Formula	Space group	Method	Result	observed
rhombohedral Au-Ga-Sn compound AuGaSn2	#160	r2SCAN meta-GGA	width of hyperbolic range 0.00 eV; mean interband ε2 from 800 to 2500 nm 57	-
monoclinic Sc6Ge2PTe3	#12	r2SCAN meta-GGA	absorption of a small sphere in water (400 to 700 nm) 14 μm²/μm³; absorption of a small sphere in water (700 to 1350 nm) 4.2 μm²/μm³	-
TiS5	Cmcm	HSE06 hybrid DFT	theoretical band gap 0.00 eV	-
orthorhombic TaNbW2B4 (tantalum niobium tungsten boride)	#25	r2SCAN meta-GGA	mean Bader charge (Ta) 1.35 e; mean Bader charge (Nb) 1.25 e; mean Bader charge (W) 0.59 e; mean Bader charge (B) -0.94 e	-
tetragonal SmCuSb2 (samarium copper antimonide)	#129	r2SCAN meta-GGA	mean Bader basin volume (Sm) 19.5 Å³; mean Bader basin volume (Cu) 15.0 Å³; mean Bader basin volume (Sb) 29.8 Å³	-
monoclinic Ca2Ni3Si2 (calcium nickel silicide)	#12	r2SCAN meta-GGA	electrons per atom (filled shells, Ni 3d) 9.0; band centre from the Fermi level (filled shells, Ni 3d) -2.04 eV; electrons per atom (filled shells, Si 3p) 3.5; band centre from the Fermi level (filled shells, Si 3p) -3.39 eV	-
monoclinic C22H17N	#5	r2SCAN+rVV10	hole mass (at 20° from [10−1]) 1.8 m_e; hole mass (at 14° from [101]) 4.9 m_e	-
tetragonal Sc2MgGeC	#123	r2SCAN meta-GGA	interband ε2 (0.5 eV) 12; interband ε2 (0.75 eV) 12; interband ε2 (1 eV) 17; interband ε2 (1.25 eV) 18; interband ε2 (1.5 eV) 18; interband ε2 (2 eV) 18	-
orthorhombic Nb-Rh-Pd compound Nb3Rh3Pd2	#71	r2SCAN meta-GGA	unscreened plasma energy of free electrons 4.69 eV; least unscreened plasma energy over polarisations 3.13 eV; lowest plasmon 9.64 eV; sunlight absorbed by an opaque piece 35 %; daylight through a 10 nm film 12 %; width of hyperbolic range 0.00 eV	-
tetragonal Y-Pt-Ga compound Y5PtGa2	#140	r2SCAN meta-GGA	width of hyperbolic range 0.00 eV; mean interband ε2 from 800 to 2500 nm 37	-
C16H11ClOSe	P-1	r2SCAN+rVV10	electron density of states mass 8.1 m_e; effective density of conduction states at 300 K 5.8e+20 per cm³; distance to the next conduction band 0.23 eV; hole mass 16 m_e; hole density of states mass 12 m_e; effective density of valence states at 300 K 1.1e+21 per cm³	-
Co7Se8	P3121	r2SCAN meta-GGA	net magnetic moment 0.00 μB per atom	-
tetragonal Rb4GaCl5 (rubidium gallium chloride)	#79	r2SCAN+rVV10	distance to the next valence band 1.48 eV	-
Cu3(AsO4)2	P-1	r2SCAN meta-GGA	distance to the next valence band of its spin 0.12 eV	-
monoclinic La-Ni-Ru compound La6Ni2Ru	#14	r2SCAN meta-GGA	nearest neighbours (La–Ru) 2.75 Å; nearest neighbours (La–Ni) 2.80 Å	-
orthorhombic Ba-Mg-Ag compound Ba4MgAg3	#25	r2SCAN meta-GGA	mean Bader basin volume (Ba) 36.2 Å³; mean Bader basin volume (Mg) 34.4 Å³; mean Bader basin volume (Ag) 42.9 Å³	-
tetragonal MoMnGe (molybdenum manganese germanide)	#139	r2SCAN meta-GGA	mean Bader basin volume (Mo) 16.1 Å³; mean Bader basin volume (Mn) 11.2 Å³; mean Bader basin volume (Ge) 16.6 Å³	-
triclinic MgW4O12 (magnesium tungsten oxide)	#1	r2SCAN+U	hole mass (at 10° from c) 0.74 m_e; hole mass (at 11° from [110]) 1.1 m_e	-
monoclinic CaSb4O4(SO4)2(OH)2·2H2O	#15	HSE06 hybrid DFT	theoretical band gap 4.94 eV	-
monoclinic Ti4Ge3Si	#11	r2SCAN meta-GGA	nearest neighbours (Ge–Si) 2.48 Å; nearest neighbours (Ge–Ge) 2.55 Å; nearest neighbours (Ti–Ge) 2.55 Å; nearest neighbours (Ti–Si) 2.56 Å	-
orthorhombic Co-Ni-Ru compound CoNi14Ru	#38	r2SCAN meta-GGA	net magnetic moment 0.84 μB per atom	-
rhombohedral Mn4PaSnS8 (manganese protactinium tin sulfide)	#160	r2SCAN meta-GGA	site moments (Pa) -0.03 μB; site moments (Sn) -0.04 μB	-
Y3SbO7	P-1	r2SCAN meta-GGA	bulk over shear modulus 1.87; longitudinal sound speed 6.97 km/s; transverse sound speed 3.89 km/s; mean sound speed 4.34 km/s; Debye temperature 546 K; minimum lattice thermal conductivity 1.5 W/(m K)	-
tetragonal SiC (silicon carbide)	#136	r2SCAN+SOC	r2SCAN gap with the coupling 2.44 eV	SiC (hexagonal, P63mc): band gap = 3.26 eV